Calculated properties

4H-silicon carbide, Na replacing C, 4H polytype, hexagonal (h) C site, charge +2, 1 unpaired electron, Na relaxed off the site, like an interstitial beside a vacancy
functional: DFT (PBEsol)
remark: from a small supercell, whose images affect the defect strongly
distance from Na to Si (the nearest Si among the neighbors of Na and of its starting site): 2.29 Å
distance from Na to Si (the 2nd to 3rd nearest Si among the neighbors of Na and of its starting site): 2.40 Å
distance from Na to C (the 2 nearest C among the neighbors of Na and of its starting site): 2.42 Å
distance from Na to C (the 3rd to 4th nearest C among the neighbors of Na and of its starting site): 2.44 Å
distance from Na to Si (the 4th nearest Si among the neighbors of Na and of its starting site): 2.99 Å

reaction TiCpCl3* → Ti(cyclo[CCHCHCHCH])Cl3* + H* on Si-terminated C54-TiSi2(111) precovered with 5.1 I per nm², 1.36 nm² cell
functional: harmonic transition-state theory on r²SCAN+rVV10//rev-vdW-DF2
remark: the same calculation in rev-vdW-DF2 missed its lab check on clean surfaces' barriers; the barrier may be too high, as the path starts above the reactants' lowest state; the surface itself rearranges; the layer rearranges into a higher form than its reference, and a lower one may exist; may be too fast, as any rise to the separated fragments isn't counted
log10 of the forward rate constant in s⁻¹ (200 °C): -5.8
log10 of the forward rate constant in s⁻¹ (300 °C): -2.7
log10 of the forward rate constant in s⁻¹ (400 °C): -0.5
log10 of the reaction probability per collision from the gas (300 °C, if the layer doesn't block it): -14.9

surface reaction AlI<sub>3</sub>* → AlI<sub>2</sub>* + I* on aluminum-terminated Al<sub>3</sub>Ti(110) precovered with 3.6 CH<sub>3</sub>CH(CH<sub>3</sub>)O/nm², 1.4 nm² cell
functional: harmonic transition-state theory on rev-vdW-DF2
remark: this method missed its lab check on clean surfaces' barriers; the saddle has no imaginary mode on a rigid slab; the layer rearranges into a higher form than its reference, and a lower one may exist; any barrier to entering the layer is left out; may be too fast, as any rise to the separated fragments isn't counted
log10 of the reaction probability per collision from the gas (300 °C, if the layer doesn't block it): 0.0

SnS-type Janus monolayer PbSnSe<sub>2</sub> having Sn–Se atoms on the top face and Pb–Se atoms on the bottom face, in a form with no polar shift, on its own relaxed lattice
functional: r²SCAN+rVV10
remark: not checked against measurements
energy relative to the polar form: 14.23 meV per 4-atom cell

amorphous HfO2 on amorphous In2O3, O atom (bonded to 1 H at 1.00 Å, 1 Hf at 2.22 Å and 2 In at 2.31 to 2.35 Å; bonded to the added H; 0.7 Å into the amorphous In2O3 from the interface) at interstitial H (charge +1; 1.0 Å into the amorphous In2O3 from the interface) in a stack
functional: HSE06 ΔSCF
remark: atoms' shifts narrowly missed their lab check; one small model of the interface
core-level O 1s binding-energy shift (relative to the same atom without the defect): 1.80 eV

RuTi [Pm-3m], Cl trapped at a vacancy of Ru, Cl next to 4 Ti and 1 Ru
functional: r2SCAN meta-GGA
remark: rough, from a coarse k-mesh
relaxation volume: 6.7 Å³

SiO<sub>2</sub>(101) (α-cristobalite, 4.9 single silanols/nm²), band of the bend of OH bonded to Si (the 2nd highest in wavenumber of 3 such; 2 modes per cell) at the reacting site after the step Si-O-H* + HfCl4 → Si-O-HfCl3* + HCl (earlier: SiCl4 binds at O-H and loses Cl as HCl, then H2O replaces the grafted group's Cl with OH, releasing HCl (three times)), 1.6 nm² cell
functional: r²SCAN+rVV10
remark: not checked against measurements; the product may have lower forms
infrared intensity (per cell, field normal to the surface): 45 km/mol

θ-Al2O3 [C2/m], Hf on Al's site, charge 0, spin 1/2, on the Al site with 6 O at a mean 1.93 Å, about Cs symmetry, nucleus: O with 2 Al at 1.76 to 1.81 Å and 1 Hf at 2.04 Å, 2.04 Å from the atom with the most spin, mean of 2 alike
functional: HSE06 hybrid DFT
net p spin on the atom (in its PAW sphere): 0.026 electrons

amorphous mixed oxide of indium, gallium and zinc in the atomic proportions 1:2:1, Zn atom (bonded to 4 O; 2.90 Å from the defect) at an O vacancy (charge 0; the missing O was bonded to 1 In and 2 Ga; nearest metals Ga at 1.5 Å, Ga at 1.6 Å, In at 2.3 Å, Zn at 2.9 Å and Zn at 2.9 Å)
functional: r2SCAN meta-GGA
remark: such values missed their lab check; a learned potential made the glass
quadrupole coupling C_Q of ⁶⁷Zn: 14.1 MHz
field-gradient asymmetry η: 0.33

AlH(CH<sub>3</sub>)<sub>2</sub> adsorbate on the NiAl(110) slab with mixed Al–Ni termination and a pre-existing adlayer of 5.3 CH<sub>3</sub> units per nm², 0.94 nm² cell
functional: rev-vdW-DF2
shortest bond from adsorbate Al to surface Ni: 2.50 Å
shortest bond from adsorbate Al to surface Al: 2.94 Å
shortest bond from adsorbate H to surface Ni: 1.55 Å
Al-C bond length within the adsorbate: 2.00 Å
Al-H bond length within the adsorbate: 1.94 Å

Al(CH<sub>3</sub>)<sub>3</sub>* → Al(CH<sub>3</sub>)<sub>2</sub>* + CH<sub>3</sub>* step on a mixed Al/Co-terminated CoAl(110) slab carrying 3.3 co-adsorbed PF<sub>3</sub> per nm², 0.91 nm² cell
functional: harmonic transition-state theory on rev-vdW-DF2
remark: this method missed its lab check on clean surfaces' barriers; it may split as it lands; no saddle, as the path falls straight to the products; DFT didn't follow the whole path
log10 of the forward rate constant in s⁻¹ (200 °C): 10.9
log10 of the forward rate constant in s⁻¹ (300 °C): 11.3
log10 of the forward rate constant in s⁻¹ (400 °C): 11.6

SiH4 adsorbed on Si-terminated PtSi(011) (axes b < a < c) precovered with 4.4 PF3 per nm², 1.58 nm² cell
functional: r²SCAN+rVV10//rev-vdW-DF2
remark: the same calculation in rev-vdW-DF2 missed its lab check on clean surfaces; the layer rearranges into a lower form than its reference; the search may have missed a lower arrangement of the layer
adsorption energy (negative if bound): -0.27 eV
change in adsorption energy from the clean surface (positive if weaker): -0.03 eV

tungsten (W) [#229], solute element Si at the (110)-oriented free surface, unreconstructed, with the step along [1-11], on the vicinal (5 4 -1) surface with terraces 11.6 Å wide, one Si per 8.2 Å of step, with Si in place of a step-edge W atom
functional: DFT (PBEsol)
remark: converged only to about 0.04 eV
change in the work function from the clean surface's: -0.02 eV

amorphous mixed oxide of indium, gallium and zinc in the atomic proportions 1:4:1, Ga atom (neighbours O at 1.85, 1.89 and 1.93 Å; H at 1.55 Å; nearest metal Zn at 3.10 Å; 1.55 Å from the defect) at an O vacancy holding two H (charge 0; as two H on metals; the missing O was bonded to 2 Ga and 1 Zn; nearest metals Ga at 1.8 Å, Ga at 2.4 Å, Zn at 2.6 Å, Ga at 3.0 Å and Ga at 3.6 Å)
functional: r2SCAN meta-GGA
remark: not checked against measurements; a learned potential made the glass; includes a lasting rearrangement of the glass; with the core hole its sign may differ
initial-state Ga 1s binding-energy shift (relative to its element's mean in the defect-free film): 0.13 eV
initial-state Ga 1s binding-energy shift (relative to the same atom without the defect): 0.10 eV

amorphous In-Ga oxide (In:Ga = 2:1), In atom (neighbours O at 2.06, 2.07, 2.29 and 2.39 Å; H at 1.72 Å; nearest metal In at 3.17 Å; 1.72 Å from the defect) at an O vacancy holding two H (charge 0; as two H on metals; the missing O was bonded to 2 In and 1 Ga; nearest metals Ga at 1.9 Å, In at 2.0 Å, In at 2.1 Å, In at 3.4 Å and In at 3.8 Å)
functional: HSE06 ΔSCF on r²SCAN geometries
remark: not checked against measurements; a learned potential made the glass; the structure isn't a minimum in HSE06; includes a lasting rearrangement of the glass
core-level In 3d binding-energy shift (relative to its element's mean in the defect-free film): -0.22 eV

surface reaction N<sub>2</sub>O* → NO* + N* on the (111) face of rhodium at an initial methylcyclopentadienyl (MeCp) coverage of 1.9 nm⁻², 1.57 nm² cell
functional: RPBE//rev-vdW-DF2
reverse activation barrier from the separately adsorbed products: 2.15 eV
energy of the transition state relative to the gas-phase reactant: 0.72 eV

aqueous species SiF<sub>3</sub>–CH<sub>2</sub>Si(OH)<sub>3</sub>, before any attack on the bond shown by the dash
functional: ωB97M-V/SMD//B3LYP-D4
Si-C Wiberg bond order (bond to the leaving group): 0.82
intrinsic atomic orbital charge on the central Si: 2.04 e
intrinsic atomic orbital charge on the leaving C: -1.23 e
HOMO energy: -11.452 eV
LUMO energy (may be a diffuse state): 0.594 eV

m-zirconia, complex formed by La replacing Zr and H in an interstitial position, charge -2
functional: r2SCAN meta-GGA
remark: such values missed their lab check
initial-state O 1s binding-energy shift from the perfect crystal (one atom 3.0 Å from the defect's centre): -0.31 eV
initial-state O 1s binding-energy shift from the perfect crystal (one atom 3.2 Å from the defect's centre, the lower in value of 2 sorts there): -0.54 eV
initial-state O 1s binding-energy shift from the perfect crystal (one atom 3.2 Å from the defect's centre, the higher in value of 2 sorts there): -0.30 eV
initial-state O 1s binding-energy shift from the perfect crystal (one atom 3.5 Å from the defect's centre): -0.45 eV
initial-state O 1s binding-energy shift from the perfect crystal (one atom 3.6 Å from the defect's centre): -0.44 eV
initial-state O 1s binding-energy shift from the perfect crystal (one atom 3.7 Å from the defect's centre): -0.55 eV

silicon (Si), complex formed by a substitutional Ga atom and a substitutional Pt atom, charge 0, spin 1/2, about Cs symmetry, nucleus: Si with 4 Si at 2.35 to 2.36 Å, 5.99 Å from the atom with the most spin, mean of 2 alike
functional: HSE06 hybrid DFT
remark: the isotropic part lacks core polarization
principal ²⁹Si hyperfine value (smallest in size): -10.6 MHz
principal ²⁹Si hyperfine value (middle in size): -11.0 MHz
principal ²⁹Si hyperfine value (largest in size): -18.0 MHz

zinc oxide (ZnO), complex formed by Ag replacing Zn and Li replacing Zn, charge -1, spin 1/2, about Cs symmetry, nucleus: O with 1 Li at 1.92 Å and 3 Zn at 1.93 Å, 4.6 Å from the atom with the most spin
functional: HSE06 hybrid DFT
principal ¹⁷O hyperfine value (smallest in size): -0.10 MHz
principal ¹⁷O hyperfine value (middle in size): -0.15 MHz
principal ¹⁷O hyperfine value (largest in size): -4.42 MHz
core-polarization part of the isotropic ¹⁷O hyperfine coupling: 1.14 MHz

amorphous In-Ga oxide (In:Ga = 1:1), O atom (bonded to 1 In and 2 Ga; 3.18 Å from the defect) at an O vacancy (charge 0; the missing O was bonded to 3 Ga; nearest metals Ga at 1.5 Å, Ga at 1.6 Å, Ga at 2.4 Å, In at 3.4 Å and Ga at 3.4 Å)
functional: LAK on r²SCAN geometries
remark: such values missed their lab check; a learned potential made the glass
quadrupole coupling C_Q of ¹⁷O: 3.77 MHz

GaN(0001) covered with ¾ Cl per top-layer Ga, recoil ejection of Ga from the surface, kick along the outward normal to the Ga atom, which has 3 Ga-N and 2 Ga-Cl bonds to the surface and lies 2.12 Å below the highest atom, 1.05 nm² cell at 0 K
functional: PBEsol on r²SCAN geometries
remark: not checked against measurements
frozen-atom removal energy (to take neutral Ga far away with every atom frozen): 10.45 eV

Si on Mo's site in a stack of monoclinic HfO2(010) between Mo(110) electrodes, in the electrode's outer plane at interface 1, at a site bonded to 10 Mo + 1 O, 9.4×10¹³ per cm²
functional: DFT (PBEsol)
remark: one site in one model; not checked against measurements
formation energy at the electrode's Fermi level (against Si and bcc Mo): -0.51 eV

a shorted capacitor of wurtzite Al0.67Sc0.33N (0001) between Pt(111) electrodes, 8 cation planes thick, ordered alloy with zigzag chains of the rarer cation, fcc Pt strained to fit the film, abrupt single-domain model, with Hf in place of all the outermost cations at its top interface, polarized toward the top interface, at the interface that the polarization points away from
functional: r²SCAN+rVV10
remark: not checked against measurements
areal density of contacts from the film's N to the electrode's Pt: 10.9 per nm²
shortest length of contacts from the film's N to the electrode's Pt: 2.10 Å
mean length of contacts from the film's N to the electrode's Pt: 2.13 Å
areal density of contacts from the film's Sc to the electrode's Pt: 14.5 per nm²
shortest length of contacts from the film's Sc to the electrode's Pt: 2.65 Å
mean length of contacts from the film's Sc to the electrode's Pt: 3.30 Å